[r²SCAN+rVV10] clean (100) surface of TiN, reaction [C6H5N]H* + HfCl4 → [C6H5N]HfCl3* + HCl at a full inhibitor layer of aniline (bound by aniline → C6H6N* + ½ H2; 4.5 per nm²), less one molecule per cell,, in-plane cell area 1.78 nm² (remark: not checked against measurements): overall reaction energy, separated reactants to separated products = 0.96 eV
[PBEsol on HSE06 geometries] α-aluminium oxide (R3̄c), Ga(Al) defect, charge -1, spin 1/2, about C3 symmetry, nucleus: Al with 6 O at 1.81 to 1.99 Å, 3.67 Å from the atom with the most spin, mean of 3 alike (remark: this charge is never the stable one; the isotropic part lacks core polarization): isotropic component of the aluminum-27 hyperfine interaction = 14.6 MHz, ²⁷Al dipolar hyperfine coupling b (A∥ = a_iso + 2b) = 0.36 MHz
[RPBE on rev-vdW-DF2 geometries] one Nb atom on a free-standing 1H-NbS₂ monolayer with a top-bottom S vacancy pair at the closest possible separation (remark: the same calculation in r2SCAN+rVV10 missed its lab check): penetration transition-state energy vs. free atom = -4.54 eV, saddle-point energy for permeation through the sheet, relative to an adatom on the pristine sheet = 1.82 eV
[PBE0-D3(BJ)//ωB97X-D3(BJ)] electron-impact dissociative attachment of BH₂(PH₃) gas forming BH(PH₃) and H⁻ (remark: not checked against measurements): reaction threshold energy from thermochemistry at 0 K = 3.47 eV
[RPBE] boundary diffusion of O in hcp Ru along the (101̄1)[12̄10] symmetric tilt boundary (remark: the same calculation in r2SCAN missed its lab check): segregation energy relative to the most stable site in bulk Ru (negative = favourable) = -0.77 eV
[r²SCAN+rVV10] adsorbate-free MgO(100), reaction Mg* + B(CH3)3(g) → [1 B in Mg's place, with 1 CH3 adsorbed]* + Mg(CH3)2(g) at a top Mg atom (originally bonded to 5 O), 1.41 nm² slab cell (remark: not checked against measurements): ΔE_conv = 4.38 eV
[ωB97X-D3(BJ)] gaseous HfCl2(OEt), name: dichloro(ethoxo)hafnium: zero-point vibrational energy = 1.977 eV
[ωB97M-V//ωB97X-D3(BJ)] gas-phase dissociation Hf(OtBu)4 → Hf(OtBu)3 + OtBu (remark: not checked against measurements): bond dissociation energy (BDE) at 0 K = 5.29 eV
[DD-PBE0 on r²SCAN geometries] an extra Zn atom in porous organosilicate glass (SiCOH) with two methyl groups to three Si, charge 0, mean over cells' lowest sites (remark: not checked against measurements; the glass is a bond-switching model): solution energy (atomic Zn reference) = 0.02 eV
[CCSD(T)//ωB97X-D3(BJ)] ionizing collision of an electron with a free RuF₄ molecule producing RuF₃ + F⁺ + 2e (remark: not checked against measurements): reaction threshold energy from thermochemistry at 0 K = 20.83 eV
[harmonic transition-state theory on r²SCAN+rVV10//rev-vdW-DF2] breakup of the adsorbed Rh(hfac)(CO)₂ complex into surface-bound Rh(CO)₂ and hfac fragments on the rhodium (211) surface, hfac: hexafluoroacetylacetonate (remark: the same calculation in rev-vdW-DF2 missed its lab check on barriers; DFT didn't follow the whole path; the slab's lower magnetic state isn't used): log10 of the forward rate coefficient in s⁻¹ at 200 °C = 7.1, log10 of the forward rate coefficient in s⁻¹ at 300 °C = 8.1, log10 of the forward rate coefficient in s⁻¹ at 400 °C = 8.8, log10(k_rev/s⁻¹) at 300 °C, per site at unit coverages = 3.8, log10 of the fraction of gas-phase collisions with the surface that lead to reaction at 300 °C = 0.0
[HSE06 hybrid DFT] c-elemental silicon, Bᵢ defect, charge 0, spin 1/2, about Cs symmetry, nucleus: Si with 4 Si at 2.34 to 2.35 Å, 3.48 Å from the atom with the most spin, mean of 2 alike (remark: this charge is never the stable one): integrated spin magnetization in the atom's Voronoi volume = 0.034 electrons, s-orbital spin population in the atom's PAW sphere = 0.003 electrons, net p-electron spin within the atom's projector augmented-wave sphere = 0.008 electrons, d-orbital spin population in the atom's PAW sphere = 0.002 electrons